{"formula": "monoclinic RbK₃Hg₄Sb₄Te₁₀Se₂", "sg": "Pm", "xc": "G₀W₀@r2SCAN (with r2SCAN's spin-orbit coupling added)", "computed minimum direct band gap (G0W0+SOC) [eV]": 1.63, "computed G0W0+SOC direct–fundamental gap difference [eV]": 0.00}